| Compound | Symmetry | Case | Method | Remark | Binding energy Eb (positive values indicate an attractive interaction) [eV] |
|---|---|---|---|---|---|
| molybdenum (Mo) | Im-3m, no. 229 | C_i-H_i defect pair, supercell of 108 sites, pair distance 3.92 Å, 1 shared host neighbour, C with 6 and H with 4 neighbouring Mo | RPBE on rescaled r²SCAN geometries | not checked against measurements; the interaction reaches far, so further shells and periodic images may matter | 0.098 |